| compound | case | functional | longest chlorine-silicon bond length in the adsorbate [Å] | intramolecular Si–H bond length of the adsorbed species [Å] |
|---|---|---|---|---|
| SiHCl3 adsorbed on Ru/Si-terminated CsCl-type RuSi(110) precovered with 3.1 PF3 per nm² | supercell area of 0.97 nm² | rev-vdW-DF2 | 2.05 | 1.48 |